With r2SCAN meta-GGA, we obtain for a neutral H interstitial in fluorite-type SrCl2 (space group Fm-3m) (24-atom cell) a total magnetization of the cell of 1 μB.
Calculations on the (001) surface of Cr3Te4 (space group C2/m) (18.4 Å film) with r2SCAN meta-GGA yield a density of states within about 0.2 eV of the Fermi energy of 0.349 states/eV per atom, an electron spin polarization in an energy window around EF of 91.40 % and a largest atomic spin magnetic moment of 3.538 μB.
With DFT (PBEsol), we obtain for the (10-10) surface of AlCu (space group R-3m) (4.0 Å film) an average nearest-neighbor distance of 2.473 Å, a distance between the top and bottom atomic planes of the slab of 2.493 Å and a minimum interatomic distance of 2.462 Å.
Calculations on AuCuSn8 (space group C222) with r2SCAN meta-GGA yield a density of states within about 0.2 eV of the Fermi energy of 0.416 states/eV per atom.
Calculations on Sb substituting for Pb in A15 Nb3Pb (substituted fraction x = 1/8) with r2SCAN meta-GGA yield an a of 5.342 Å, an average of the 12 shortest interatomic distances from the doping site of 2.947 Å and a per-atom volume change ΔV/V0 of -0.460 %.
With revTPSS, we obtain for a neutral Pt-site vacancy in PtNiCuAl3 (space group P4mm) (supercell size: 24 atoms, reference: pure elements) (remark: doubtful: it includes the strain energy of another functional's geometry) a ΔEf of 1.67 eV.
Calculations on a neutral Nb-site vacancy in TaNbC (space group C2/m) ((11-20) biaxial strain ε = +1.5%, 24-atom cell, relative to the pure elements) with r2SCAN+D3(BJ)+SOC (remark: doubtful: it includes the strain energy of another functional's geometry) yield a ΔEf of 5.29 eV.
With DFT-LDA, we obtain for Ge2TeSe (space group Pm) a Debye characteristic temperature from elastic data of 260.0 K.
Calculations on the (100) surface of IrNiSi2 (space group Pmn21) (film 7.0 angstroms in thickness) with DFT (PBE) yield a density of states within about 0.2 eV of the Fermi energy of 0.510 states/eV per atom.
With DFT (PBE), we obtain for a (001) film of NiSi (about 11 Å thick) an E_vac − EF of 4.46 eV.
Calculations on Mo3Ni (space group Pm-3m) with EAM (force field) yield a volume of 15.8 Å^3/atom.
Calculations on neutral interstitial O in Hf2TiC3 (space group P-3m1) (supercell size: 24 atoms, reference: pure elements) with DFT (PBEsol) yield a ΔEf of 1.06 eV.
With HSEsol, we obtain for vacancy-ordered double perovskite Rb2PdCl6 (space group Fm-3m) a calculated band gap of 2.32 eV.
With DFT (PBE), we obtain for a neutral O interstitial in rutile SnO2 (space group P42/mnm) (supercell size: 24 atoms, chemical potential limit: O-rich) a ΔEf of 2.44 eV.
With DFT (PBEsol), we obtain for TaW2 (space group Fmmm) an E_form of -0.07 eV atom⁻¹.
With LAK, we obtain for Hg substituting for In (site 2 of 2) in In3AlN2P2 (space group Cmm2) (16.7% Hg substitution) a density of states within about 0.4 eV of the Fermi energy of 0.140 states/eV per atom.